First-principles data

Co$_2$Mn$_{0.5}$Nb$_{0.5}$Ga (Fm-3m, cubic), substitutionally disordered alloy | r2SCAN | volume 12 Å³ per atom
Ga4As3P (P-43m), (100) surface, ending in half a plane of Ga over 2 As, from the bulk band edges | r2SCAN | ionization energy 4.8 eV